| Crystal | Space group | System | Method | Remark | Result | experimental value |
|---|---|---|---|---|---|---|
| In2SnPb | I-42d | - | PBEsol | - | density of electronic states g(E) within roughly 0.4 eV on either side of the Fermi level 0.542 states/eV per atom | - |
| chalcopyrite SnCdAs2(1 1 0) | I-42d | 8.7 Å film | HSE06+D3(BJ) | - | computed E_gap 1.25 eV | bulk SnCdAs2 (chalcopyrite, I-42d): band gap 0.26 eV (298 K) |
| Al9Ta2Ti | C2/m | - | PBEsol | - | density of electronic states g(E) within roughly 0.4 eV on either side of the Fermi level 0.267 states/eV per atom | - |
| WMoN2 | P3m1 | neutral Mo vacancy, 36-atom cell | WC | - | density of electronic states g(E) within roughly 0.4 eV on either side of the Fermi level 0.545 states/eV per atom | - |
| Zn6Zr3NbHf2 | Cmm2 | - | PBE | - | computed E_gap 0.00 eV | - |
| WO3 | P-421m | N substituting for O (next to 1 W), 4.17% N | WC | - | net μ_spin per cell 1 μ_B; largest local magnetic moment (spin contribution) 0.461 μ_B | - |
| Nb4C2PS | P-6m2 | substitutional N impurity at the C site, under +2.4% of biaxial strain in the (0001) plane, 1 in 8 | PBE | - | density of electronic states g(E) within roughly 0.4 eV on either side of the Fermi level 0.419 states/eV per atom | - |
| Ga2AlN3 | Fmm2 | isolated sheet, 1 layer | r2SCAN+rVV10 | - | ionization potential (IP) 5.55 eV | - |
| VPtSi(10-10) | P63/mmc | 3.6 Å film | PBEsol | - | ⟨dNN⟩ 2.461 Å; slab thickness between the outermost nuclei 2.406 Å; shortest interatomic distance 2.365 Å | - |
| FeS(0 0 1) | Pnma | 11.1 Å film | WC | doubtful | surface formation energy 0.85 J/m² | - |
| NaMgP | Cmc21 | - | r2SCAN | - | mean atomic volume 24.8 A^3/atom | - |
| MoWTa(1 0 0) | Fmm2 | 6.4 Å film | PBEsol | - | surface formation energy 3.87 J/m² | - |